DFT results

(001)-oriented silicon surface with 2 Cl and 2 Ge as extra atoms (structure no. 318636) by PBEsol => relative energy (starting structure = 0) -1.19 eV